First-principles data

r²SCAN predicts that a vacancy on the N sublattice in GaN (gallium nitride) (charge +3, atom: N with 4 Ga at 1.87 to 1.99 Å, 3.2 Å from the defect) has a ground-state Bader charge of N of -1.58 e and a N Bader charge variation ΔQ with respect to the perfect lattice of 0.03 e. PBEsol + non-self-consistent spin-orbit coupling on rescaled r2SCAN geometries gives a free-standing (112) slab, 1.12 nm thick, of TaAs (tantalum arsenide) (space group #109) ([11-1] transport at 300 K, 10 atomic planes, top and bottom surfaces differ, upper one terminated by Ta) (remark: not checked against measurements; functionals differ widely on its moments) a width-normalised ballistic conductance for a chemical potential shift of -0.2 eV of 2.79 G₀/nm, a width-normalised ballistic conductance for a chemical potential shift of -0.1 eV of 3.46 G₀/nm, a width-normalised ballistic conductance for a chemical potential shift of +0.1 eV of 2.38 G₀/nm and a width-normalised ballistic conductance for a chemical potential shift of +0.2 eV of 2.06 G₀/nm. rev-vdW-DF2//r2SCAN+rVV10 predicts that BuNH2 adsorbed on α-cristobalite SiO2(101) with 2.4 OSiMe3 and 2.4 OH per nm² (undissociated, 0.61 molecules/nm²) (remark: not checked against measurements; one of several forms of this termination) has an energy of adsorption, negative when adsorption is favorable of -0.89 eV. PBE0-D3(BJ) predicts that the gas-phase reaction WO2F → WOF + O (remark: not checked against measurements) has a heat of reaction, ΔH, at 298 K of 665.8 kJ mol⁻¹ and an entropy of reaction at 298 K and 1 bar of 141 J/(mol K). harmonic transition-state theory on optB88-vdW//rev-vdW-DF2 predicts that Ir(C2H4)* → Ir* + C2H4* on Ir(111) with 3.9 preadsorbed I atoms per nm² (A = 1.03 nm²) (remark: the same calculation in rev-vdW-DF2 missed its lab check on clean surfaces' barriers; DFT didn't follow the whole path) has a log10(kf/s⁻¹) at 200 °C of -0.7, a log10(kf/s⁻¹) at 300 °C of 1.6, a log10(kf/s⁻¹) at 400 °C of 3.2 and a log10 kb (s⁻¹ per site, unit coverages) at 300 °C of 6.4. r²SCAN predicts that a-In-Ga-Zn-O (In:Ga:Zn = 2:2:1) containing an H_i defect (H in a hydroxyl, charge state q = -1, hydroxyl O attached to Zn at 1.92 Å and to In at 2.06 Å, next O 1.64 Å from this H) (remark: a learned potential made the glass; this method's wavenumbers just missed their lab check) has a harmonic vibrational frequency of the O-H stretch of 3156 cm⁻¹, an O-H bond length of 0.991 Å and a net charge on H by Bader partitioning of 0.61 e. HSE06 predicts that a Si dangling bond (backed by three Si) near the interface of SiO2 on Si0.75Ge0.25(001) strained to Si (0.8 Å into the Si0.75Ge0.25 from interface 2, total charge +1, reaction: Si-H + H on an anion → bare Si + H2) (remark: one path at one site in one model; the H2 is bound to the site; this method missed its lab check) has a transition-state energy relative to an isolated neutral dangling bond, gas-phase H2 and a hole at the valence-band maximum of Si0.75Ge0.25 of 0.61 eV and a final-state energy relative to the isolated neutral dangling bond, gas-phase H2 and a hole at the Si0.75Ge0.25 VBM of 0.34 eV. r2SCAN-D4/SMD//B3LYP-D4 predicts that the aqueous oxidation of the Si-H bond of Si(AsH2)(SiH3)(OH)-H (a cluster model of silicon with arsenic) by peracetic acid (3 further explicit waters, etchant at 1 mol/L, one-step oxidation) (remark: this method missed its lab check) has a Gibbs free energy barrier at 25 °C (largest rise from the reactants or any preceding minimum) of 61.1 kJ mol⁻¹ and a log10 of the per-bond transition state theory rate in s⁻¹ at 25 °C in 1 M etchant of 2.1.